1. aminated monoclinic HfO2(001), with 3.8 bridging NH2 and 3.8 bridging OH per nm², bis(ethylcyclopentadienyl)ruthenium adsorbed, 1.06 nm² cell: transition-state theory on optB88-vdW//r²SCAN+rVV10 (remark: not checked against measurements; crowded by its periodic images; the slab has a lower form) Arrhenius activation energy of molecular desorption (250 °C) 1.01 eV, log10 of the rate constant of molecular desorption in s⁻¹ (150 °C) 5.8, log10 of the rate constant of molecular desorption in s⁻¹ (250 °C) 8.1, log10 of the rate constant of molecular desorption in s⁻¹ (350 °C) 9.7, log10 of the rate constant of molecular desorption in s⁻¹ (450 °C) 10.8
2. bare TiN(100), (cyclopentadienyl)tris(dimethylamido)zirconium adsorbed, 1.16 nm² cell: transition-state theory on optB88-vdW//r²SCAN+rVV10 (remark: not checked against measurements; crowded by its periodic images) Arrhenius activation energy of molecular desorption (250 °C) 2.13 eV, log10 of the rate constant of molecular desorption in s⁻¹ (150 °C) -2.0, log10 of the rate constant of molecular desorption in s⁻¹ (250 °C) 2.9, log10 of the rate constant of molecular desorption in s⁻¹ (350 °C) 6.2, log10 of the rate constant of molecular desorption in s⁻¹ (450 °C) 8.5
3. bare W(110) surface, dicarbonyl(methylcyclopentadienyl)(nitrosyl)molybdenum adsorbed on a full inhibitor layer of aniline (bound by aniline → C6H6N* + ½ H2; 2.7 per nm²), 1.48 nm² cell: transition-state theory on r²SCAN+rVV10 (remark: not checked against measurements; with estimated vibrations) Arrhenius activation energy of molecular desorption (250 °C) 0.78 eV, log10 of the prefactor of molecular desorption in s⁻¹ (250 °C) 17.9, log10 of the rate constant of molecular desorption in s⁻¹ (150 °C) 8.6, log10 of the rate constant of molecular desorption in s⁻¹ (250 °C) 10.4, log10 of the rate constant of molecular desorption in s⁻¹ (350 °C) 11.6
4. bare Ru(0001) surface, bis(1-dimethylamino-2-propoxo)copper adsorbed, 1.57 nm² cell: transition-state theory on rev-vdW-DF2//r²SCAN+rVV10 (remark: this method missed its lab check on desorption; the adsorbed molecule has a nearly broken bond) Arrhenius activation energy of molecular desorption (250 °C) 4.04 eV, log10 of the rate constant of molecular desorption in s⁻¹ (150 °C) -28.9, log10 of the rate constant of molecular desorption in s⁻¹ (250 °C) -19.7, log10 of the rate constant of molecular desorption in s⁻¹ (350 °C) -13.4, log10 of the rate constant of molecular desorption in s⁻¹ (450 °C) -8.9
5. methylated amorphous SiO2 (a model of SiOCH), with 2.8 Si-CH3 and 1.4 OH per nm², carrying the product of O-H* + Ru(EtCp)(NC4H4) → O-Ru(EtCp)* + pyrrole, H2 adsorbed, 1.45 nm² cell: transition-state theory on r²SCAN+rVV10 (remark: not checked against measurements; one patch of a glass that a learned potential made; the reference surface relaxed to a lower form; the slab may have a lower form) Arrhenius activation energy of molecular desorption (250 °C) 0.50 eV, log10 of the prefactor of molecular desorption in s⁻¹ (250 °C) 15.3, log10 of the rate constant of molecular desorption in s⁻¹ (150 °C) 9.4, log10 of the rate constant of molecular desorption in s⁻¹ (250 °C) 10.5, log10 of the rate constant of molecular desorption in s⁻¹ (350 °C) 11.3, log10 of the rate constant of molecular desorption in s⁻¹ (450 °C) 11.8
6. bare Cu(100) surface, bis(ethylcyclopentadienyl)ruthenium adsorbed on a full inhibitor layer of (dimethylamino)trimethylsilane (bound by SiMe3(NMe2) → SiC5H14N* + ½ H2; 2.0 per nm²), less one molecule per cell,, 1.01 nm² cell: transition-state theory on r²SCAN+rVV10 (remark: not checked against measurements; crowded by its periodic images; with estimated vibrations) Arrhenius activation energy of molecular desorption (250 °C) 1.02 eV, log10 of the prefactor of molecular desorption in s⁻¹ (250 °C) 18.2, log10 of the rate constant of molecular desorption in s⁻¹ (150 °C) 6.1, log10 of the rate constant of molecular desorption in s⁻¹ (250 °C) 8.4, log10 of the rate constant of molecular desorption in s⁻¹ (350 °C) 10.0